Formula	Symmetry	Method	ΔEf [eV/atom]
Hg3Se2Cl2	I213	r2SCAN	-0.6